DFT results

With HSE06 hybrid DFT, we obtain for Sb on N's site in β-Si3N4 [P63/m] (charge -3, spin 1/2, on the N site with 3 Si at a mean 1.74 Å, about C1 symmetry, nucleus: Si with 4 N at 1.71 to 1.82 Å, 2.69 Å from the atom with the most spin) (remark: this charge is never the stable one) a net spin on the atom (in its Voronoi cell) of 0.051 electrons, a net s spin on the atom (in its PAW sphere) of 0.001 electrons, a net p spin on the atom (in its PAW sphere) of 0.009 electrons and a net d spin on the atom (in its PAW sphere) of 0.008 electrons. With DD-PBE0 on HSE06 geometries, we obtain for Ga on Si's site next to Sn on Si's site in diamond cubic Si [Fd-3m] (charge 0, spin 1/2, about C3v symmetry, nucleus: Si with 4 Si at 2.35 to 2.36 Å, 5.97 Å from the atom with the most spin, mean of 3 alike) (remark: probably depends on the cell's size) a net spin on the atom (in its Voronoi cell) of 0.027 electrons. Calculations on a pair made of a Ge substitutional on Si and a C vacancy in 4H-SiC (4H polytype, charge -1, spin 1/2, on the hexagonal site of C and the hexagonal site of Si, about C1 symmetry, nucleus: Si with 4 C at 1.88 to 1.90 Å, 3.09 Å from the atom with the most spin) with DD-PBE0 on HSE06 geometries yield a net spin on the atom (in its Voronoi cell) of 0.024 electrons. Calculations on C on O's site next to Sn on Si's site in α-quartz SiO2 [P3221] (charge -1, spin 1/2, about C1 symmetry, nucleus: Sn with 3 O at 1.96 Å and 1 C at 2.02 Å, part of the defect, 2.02 Å from the atom with the most spin) with HSE06 hybrid DFT yield a net spin on the atom (in its Voronoi cell) of 0.026 electrons, a net s spin on the atom (in its PAW sphere) of -0.013 electrons, a net p spin on the atom (in its PAW sphere) of 0.005 electrons, a net d spin on the atom (in its PAW sphere) of 0.024 electrons and a net f spin on the atom (in its PAW sphere) of 0.007 electrons. Calculations on the Ti interstitial in monoclinic HfO2 (charge +1, spin 1/2, about Ci symmetry, nucleus: Hf with 7 O at 2.03 to 2.24 Å, 3.3 Å from the atom with the most spin, mean of 2 alike) with PBEsol on HSE06 geometries yield a net spin on the atom (in its Voronoi cell) of 0.002 electrons.